Computed values

## Ga2TeSH2 [P1]
r2SCAN+D3(BJ) results
remark: doubtful: the cell and its end members may not have kept one structure
energy of mixing from GaSH and GaTeH in the P1 structure: 21.51 meV/atom

## Ga4TeS3H4 [P1]
PET-OMat-S+D3(BJ) (machine-learned potential) results
remark: doubtful: the cell and its end members may not have kept one structure
energy of mixing from GaSH and GaTeH in the P1 structure: 20.87 meV/atom